First-principles data

formula, case, theory, remark, result
reaction Ru(chd)(CO)2* → Ru(chd)(CO)* + CO* on Ru(0001), "chd: 1,3-cyclohexadiene", harmonic transition-state theory on r²SCAN+rVV10//rev-vdW-DF2, the same calculation in rev-vdW-DF2 missed its lab check on barriers, "log10 of the forward rate constant in s⁻¹ (200 °C) 9.0; log10 of the forward rate constant in s⁻¹ (300 °C) 9.8; log10 of the forward rate constant in s⁻¹ (400 °C) 10.3; log10 of the backward rate constant in s⁻¹ (300 °C, per site at unit coverages) 6.7"
dissociation step *Mo(C₆H₆)(CO)₂ → *Mo(CO)₂ + *C₆H₆ on the (110) facet of Mo, -, harmonic transition-state theory on r²SCAN+rVV10//rev-vdW-DF2, the same calculation in rev-vdW-DF2 missed its lab check on barriers; a much lower path may exist; DFT didn't follow the whole path, "log10 of the forward rate constant in s⁻¹ (200 °C) -10.4; log10 of the forward rate constant in s⁻¹ (300 °C) -6.3; log10 of the forward rate constant in s⁻¹ (400 °C) -3.4; log10 of the backward rate constant in s⁻¹ (300 °C, per site at unit coverages) -8.5"
the reaction CHNH2* → CNH2* + H* on Si-terminated tetragonal MoSi2(112), -, harmonic transition-state theory on rev-vdW-DF2, this method missed its lab check on barriers; the surface itself rearranges, log10 of the forward rate constant in s⁻¹ (200 °C) 4.7; log10 of the forward rate constant in s⁻¹ (300 °C) 6.2; log10 of the forward rate constant in s⁻¹ (400 °C) 7.3
CH₃CH(CH₃)OH* → CH₃C(CH₃)OH* + H* on Rh(111), -, harmonic transition-state theory on r²SCAN+rVV10//rev-vdW-DF2, the same calculation in rev-vdW-DF2 missed its lab check on barriers; the slab's lower magnetic state isn't used, "log10 of the forward rate constant in s⁻¹ (200 °C) 5.9; log10 of the forward rate constant in s⁻¹ (300 °C) 7.1; log10 of the forward rate constant in s⁻¹ (400 °C) 8.0; log10 of the backward rate constant in s⁻¹ (300 °C, per site at unit coverages) 4.8; log10 of the reaction probability per collision from the gas (300 °C) -0.8"